DFT results

[derived from Berry phases for the Born charges (r²SCAN)] AlInMnS4 (space group Pnma, no. 62): average Born effective charge of In = 3.96 e